Computed values

Formula	System	Method	Remark	Result
amorphous InGaZnO4 with a low mass density of 5.53 g cm⁻³	In atom (with a share of the trapped electrons; neighbours O at 2.14, 2.14, 2.31 and 2.58 Å; H at 2.31 Å; nearest metal Zn at 2.60 Å; 2.27 Å from the defect) at an O vacancy holding one H (charge -1; as H on metal; the missing O was bonded to 1 In and 2 Ga; nearest metals Ga at 1.6 Å, In at 2.3 Å, Ga at 2.6 Å, Zn at 3.5 Å and Ga at 3.5 Å)	r²SCAN	such values missed their lab check, which had only other elements; a learned potential made the glass; metals trap two of the electrons, and in HSE06 such forms are almost never as stable as charge +1; includes a lasting rearrangement of the glass	¹¹⁵In quadrupolar coupling constant C_Q -374 MHz; quadrupolar asymmetry parameter η_Q 0.84
α-cristobalite SiO2(101) with 4.9 F per nm², after adsorbing 2.5 HF per nm²	1.63 nm² cell	r2SCAN+rVV10	a rebuilt layer, which a real surface needn't reach	valence band maximum of the slab's upper half relative to vacuum -9.34 eV; E_LUMO − E_vac for the upper half of the slab -2.38 eV